First-principles data

We ran HSE06 on Li₂Mn₅As₄ in I4̄2m, No. 121 and found that its theoretical E_gap is 1.18 eV.